1. ZnHg2BiI3 (space group Pm): TPSSh (remark: doubtful: it includes the strain energy of another functional's geometry) ΔH_mix relative to Hg3BiI3 (Pm) and Zn3BiI3 (Pm) 5.931 meV atom⁻¹
2. zinc mercury bismuth iodide (Zn2HgBiI3) (space group Pm): TPSSh (remark: doubtful: it includes the strain energy of another functional's geometry) ΔH_mix relative to Hg3BiI3 (Pm) and Zn3BiI3 (Pm) -11.63 meV atom⁻¹